DFT (r2SCAN) gives Ti5SiMo2Ru4 (I4/mmm, #139) a density of 8.271 g/cm³, a mean distance to the nearest neighbour of 2.640 Å, a lattice constant a of 4.306 Å, a lattice constant c of 18.70 Å, a mean distance from Ti to its 8 nearest neighbours of 2.666 Å and a mean distance from Si to its 8 nearest neighbours of 2.620 Å.

DFT (r2SCAN) gives FrCs3I4 (Cmmm, #65) a density of 3.911 g/cm³, a mean distance to the nearest neighbour of 3.898 Å, a lattice constant a of 11.07 Å, a lattice constant b of 15.65 Å, a lattice constant c of 5.534 Å and a mean distance from the I site to its 6 nearest neighbours of 3.914 Å.

DFT (r2SCAN) predicts that ordered InSb0.5As0.5 (I-42d, #122) has a density of 5.582 g/cm³, a mean distance to the nearest neighbour of 2.702 Å, a lattice constant a of 6.339 Å, a lattice constant c of 12.63 Å and a mean distance from the Sb site to its 4 nearest neighbours of 2.826 Å.

DFT (PBEsol) gives PbZn4Te2Se3 (Cm, #8) a density of 5.978 g/cm³, a mean distance to the nearest neighbour of 2.519 Å, a lattice constant a of 21.13 Å, a lattice constant b of 4.201 Å, a lattice constant c of 6.126 Å and a β of the conventional cell of 101.0 °.

DFT (r2SCAN) predicts that AgAu2TlTiS4 (P-42m, #111) has a density of 6.447 g/cm³, a mean distance to the nearest neighbour of 2.459 Å, a lattice constant a of 6.032 Å, a lattice constant c of 6.245 Å, a mean distance from Ag to its 4 nearest neighbours of 2.584 Å and a mean distance from Au to its 4 nearest neighbours of 2.532 Å.

DFT (PBEsol) gives Sr3Ca2ZnN3Cl3 (Cm, #8) a density of 3.916 g/cm³, a mean distance to the nearest neighbour of 2.468 Å, a lattice constant a of 6.329 Å, a lattice constant b of 10.97 Å, a lattice constant c of 7.127 Å and a β of the conventional cell of 107.5 °.

DFT (r2SCAN) predicts that Ca4Pd4ZnHg (C2/m) has a density of 6.469 g/cm³, a mean distance to the nearest neighbour of 2.758 Å, a lattice constant a of 7.247 Å, a lattice constant b of 8.627 Å, a lattice constant c of 7.246 Å and a β of the conventional cell of 105.1 °.

DFT (PBEsol) predicts that FrAg4Br5 (Immm, #71) has a density of 6.263 g/cm³, a mean distance to the nearest neighbour of 2.780 Å, a lattice constant a of 4.070 Å, a lattice constant b of 6.652 Å, a lattice constant c of 20.64 Å and a mean distance from the Ag site to its 6 nearest neighbours of 2.982 Å.

DFT (PBEsol) gives LuSi2 (I41/amd, #141) a density of 7.158 g/cm³, a mean distance to the nearest neighbour of 2.527 Å, a lattice constant a of 3.787 Å, a lattice constant c of 14.96 Å and a mean distance from the Lu site to its 12 nearest neighbours of 3.012 Å. In experiments on LuSi2 (phase not stated), the density is 7.8 g/cm³ (X-ray).

DFT (r2SCAN) predicts that Ti2PdCoZn2In2 (P-4m2, #115) has a density of 8.302 g/cm³, a mean distance to the nearest neighbour of 2.696 Å, a lattice constant a of 4.403 Å, a lattice constant c of 6.412 Å and a mean distance from the Co site to its 8 nearest neighbours of 2.684 Å.

DFT (r2SCAN) gives NaRuF6 (R-3, #148) (+1% biaxial strain in the (0001) plane) a density of 3.353 g/cm³, a mean distance to the nearest neighbour of 1.919 Å, a shortest distance from Ru to its first shell of neighbours of 1.867 Å and a longest distance from Ru to its first shell of neighbours of 1.867 Å.

DFT (r2SCAN) gives ordered MgS0.25Se0.75 (I-42m, #121) a density of 3.000 g/cm³, a mean distance to the nearest neighbour of 2.506 Å, a lattice constant a of 5.877 Å, a lattice constant c of 11.74 Å and a mean distance from the Mg site to its 4 nearest neighbours of 2.544 Å.